DFT results

| compound | case | functional | remark | result |
|---|---|---|---|---|
| a-HfO2-coated a-In3GaZn2O8 | O atom (bonded to 1 H at 0.96 Å, 1 Zn at 2.04 Å, 1 Hf at 2.16 Å and 1 In at 2.28 Å; bonded to the added H; 1.2 Å into the amorphous In3GaZn2O8 from the interface) at an O vacancy with added NH (charge +2; 0.4 Å into the amorphous In3GaZn2O8 from the interface) in a stack | PBEsol ΔSCF on HSE06 geometries | atoms' shifts narrowly missed their lab check; one small model of the interface; includes a wider rearrangement of the stack; the passivant doesn't stay bonded at the defect; a lower structure may be missing | core-level O 1s binding-energy shift (relative to the mean line inside the amorphous In3GaZn2O8 without the defect) 1.67 eV; initial-state part of the O 1s shift (relative to the mean line inside the amorphous In3GaZn2O8 without the defect) 0.85 eV; final-state (screening) part of the O 1s shift (relative to the mean line inside the amorphous In3GaZn2O8 without the defect) 0.82 eV |
| rutile TiO2/ZrO2 (101) superlattice | 1 and 3 cation planes in turn, stress-free, space group Pc, the ideal rutile cell's axes, single domain at 0 K and fixed strain | LDA | the same calculation in r2SCAN+rVV10 missed its lab check; the cell is polar, so this may be a frozen ferroelectric's response; undoped rutile TiO2 comes out much too soft | permittivity between fields of ±1 MV/cm (normal to the layers) 41.3; polarization induced by 1 MV/cm (normal to the layers, in the stiffer sense) 3.53 μC/cm²; energy density stored at 1 MV/cm (normal to the layers, in the stiffer sense) 1.75 J/cm³; polarization induced by 1 MV/cm (normal to the layers, in the softer sense) 3.61 μC/cm²; energy density stored at 1 MV/cm (normal to the layers, in the softer sense) 1.80 J/cm³ |
| aqueous cleavage of the Si-Si bond of Si(OH)3-SiH2PH2 (a cluster model of phosphorus-doped silicon) by F⁻ | microsolvated by 3 extra waters, 1 mol/L etchant, associative route | ωB97M-V/SMD//B3LYP-D4 | this method missed its lab check | Gibbs energy barrier at 25 °C (largest rise from the reactants or any minimum reached first) 40.4 kJ/mol; log10 of the Eyring rate per bond in s⁻¹ (25 °C, 1 mol/L of etchant) 5.7; log10 of the second-order Eyring rate constant per bond in L mol⁻¹ s⁻¹ (25 °C, dilute limit) 5.7 |
| a single Mg adatom on Pt(111) | unreacted with the surface | PBEsol | the same calculation in r2SCAN+rVV10 missed its lab check | binding energy against the free atom (positive if bound) 3.26 eV |